DFT results

Formula	Space group	System	Method	Remark	Electron affinity [eV]	measured
c-titanium disulfide	-	(001) slab, 4.8 Å thick	DFT-PBE	-	5.28	-
trigonal AgCuI₂	P3m1	(112̄0) slab, 10.8 Å thick	DFT-PBEsol	-	3.63	-
monoclinic arsenic telluride (As₂Te₃)	C2/m	sheet, 1 ML	PBE+D3	-	4.05	-
Bi2Se3	Pnma	(001) surface, 11.4 Å film	DFT-PBEsol	-	4.34	-
zinc-blende indium nitride	-	(110) slab, 14.1 Å thick	DFT-PBEsol	-	4.92	InN (P63mc): electron affinity 5.8 eV
ZnSiCS	-	(11-20) film, thickness: approx. 8 Å, indexing: ordered cell	DFT-PBEsol	-	4.09	-
PbSbAsO6	P312	(11-20) surface, 10.4 Å film	DFT-PBE	-	4.75	-
rhombohedral ordered In₀.₅Ga₀.₅P₀.₅As₀.₅	R3m	(112̄0) slab, 6.2 Å thick	SCAN	-	4.61	-
B1 yttrium nitride	-	(110) slab, 10.3 Å thick	DFT-PBEsol	-	2.42	-
trigonal Rb₂PdC₂	P3̄m1	(112̄0) slab, 8.0 Å thick	DFT-r2SCAN	-	1.59	-
thortveitite-type In2Ge2O7	C2/m	(110) surface, 16.0 Å film	DFT (LDA)	-	6.23	-
In2NAs	P3m1	(11-20) surface, 7.7 Å film	PBE+D3(BJ)	-	4.49	-
cubic aluminum nitride (AlN)	F4̄3m	(110) slab, 6.2 Å thick	DFT-PBEsol	-	3.30	AlN (phase not stated): electron affinity 1.9 eV (clean surface, approximate)
hexagonal Mg₄PBr₅	P6̄2m	(101̄0) slab, 6.8 Å thick	DFT-r2SCAN	-	2.83	-
orthorhombic tantalum pentoxide (Ta₂O₅)	Cmmm	(010) slab, 13.1 Å thick	LAK	-	4.41	Ta2O5 (phase not stated): electron affinity 3.3 eV
monoclinic AlAsN₂O	Cc	(010) slab, 11.6 Å thick	r²SCAN+D3(BJ)-ATM	-	3.98	-
molybdenum diselenide (MoSe₂)	-	neutral missing Se atom in a sheet, 36-atom simulation cell	DFT-HSE06	doubtful	4.15	-
MgTe	Fm-3m	(110) surface, 16.7 Å film	DFT-PBEsol	-	4.32	-
trigonal BaCd₂Sb₂	P3̄m1	(101̄1) slab, 7.3 Å thick	DFT (LDA)	-	3.14	-
rhombohedral ordered In₀.₅Al₀.₅As₀.₅Sb₀.₅	R3m	(112̄0) slab, 4.3 Å thick	revPBE+D3	-	3.31	-
trigonal NaSbTe₂	P3m1	(112̄0) slab, 10.4 Å thick	DFT-r2SCAN	doubtful: the cells may differ in a second way, such as a distortion that only some of them made, so their differences needn't come from the stated change	4.29	-
quartz (silica)	P3₁21	(0001) slab, 9.1 Å thick	DFT-PBEsol	-	4.69	SiO2 (amorphous): electron affinity 0.9 eV (298 K)
ordered Mg₀.₂Zn₀.₈S	-	(11-20) film, thickness: approx. 8 Å, indexing: ordered cell	revPBE	-	3.40	-
orthorhombic InSc₂N₃	Immm	(010) slab, 6.8 Å thick	DFT (LDA)	-	3.38	-
orthorhombic InAl₂As₃	Imm2	(010) slab, 18.7 Å thick	RPBE+D3	-	4.00	-
chalcopyrite copper aluminum diselenide	-	(110) slab, 3.9 Å thick	HSE03	-	3.13	-
ordered WTe₁.₅S₀.₅	-	sheet	DFT-PBE	doubtful	4.57	-
rhombohedral ZnSnBi₂	R3m	(112̄0) slab, 4.7 Å thick	DFT-PBE	-	4.06	-
GaAl₅N₆	-	(10-10) film, thickness ≈ 9 Å, indexed as {11-20} in the underlying hexagonal cell, In substituted for the outermost Al	optB88-vdW	-	4.19	-
CdSe2O5	C2/c	(001) surface, 7.8 Å film	DFT-PBEsol	-	3.49	-
tin disulfide (SnS₂)	-	sheet	DFT-HSE06	-	4.90	-
ordered W₀.₅Mo₀.₅Te₂	-	sheet	DFT-HSE06	-	3.45	-